Calculated properties

| formula | system | theory | remark | result |
|---|---|---|---|---|
| Al(CH3)Cp adsorbed on Al-terminated D023-ZrAl3(110) | - | rev-vdW-DF2 | some starts fell apart, so it may be short-lived | shortest bond between an Al atom of the adsorbate and an Al atom of the surface 2.82 angstrom; minimum adsorbate–surface Al–Zr distance 2.86 angstrom; minimum adsorbate–surface C–Al distance 2.31 angstrom; max. Al-C bond length (adsorbate) 2.52 angstrom; length of the longest C-C bond within the adsorbed species 1.45 angstrom |
| Al(C2H5)(dmap) adsorbed on Al-terminated Ni2Al3(10-11) | dmap: 1-dimethylamino-2-propoxide | rev-vdW-DF2 | - | shortest bond between an Al atom of the adsorbate and an Al atom of the surface 2.55 angstrom; minimum adsorbate–surface O–Al distance 1.92 angstrom; intra-adsorbate Al–C bond length 2.00 angstrom; length of the longest C-C bond within the adsorbed species 1.54 angstrom; intra-adsorbate Al–O bond length 1.89 angstrom; intra-adsorbate C–O bond length 1.45 angstrom |
| AlH(CH3) adsorbed on Al-terminated Al3Ta(110) precovered with 3.6 N(CH3)2 per nm² | 1.4 nm² cell | rev-vdW-DF2 | an adsorbed state may be short-lived | shortest bond between an Al atom of the adsorbate and an Al atom of the surface 2.66 angstrom; minimum adsorbate–surface Al–Ta distance 2.84 angstrom; minimum adsorbate–surface H–Al distance 1.73 angstrom; intra-adsorbate Al–C bond length 2.02 angstrom; intra-adsorbate C–H bond length 1.10 angstrom; intra-adsorbate Al–H bond length 1.81 angstrom |
| AlCl3 adsorbed on Al/Sc-terminated Al3Sc(111) precovered with 2.5 Me-amd per nm² | 2.03 nm² cell, Me-amd: N,N'-dimethylacetamidinate | rev-vdW-DF2 | the layer rearranges into a higher form than its reference, and a lower one may exist | shortest bond between an Al atom of the adsorbate and an Al atom of the surface 2.71 angstrom; minimum adsorbate–surface Al–Sc distance 3.02 angstrom; minimum adsorbate–surface Cl–Sc distance 2.66 angstrom; max. Al-Cl bond length (adsorbate) 2.26 angstrom |
| AlH2(dmap) adsorbed on Al-terminated NiAl(100) | dmap: 1-dimethylamino-2-propoxide | rev-vdW-DF2 | - | shortest bond between an Al atom of the adsorbate and an Al atom of the surface 2.51 angstrom; minimum adsorbate–surface Al–Ni distance 2.91 angstrom; minimum adsorbate–surface O–Al distance 1.87 angstrom; minimum adsorbate–surface H–Al distance 1.69 angstrom; length of the longest C-C bond within the adsorbed species 1.53 angstrom; intra-adsorbate Al–O bond length 1.90 angstrom |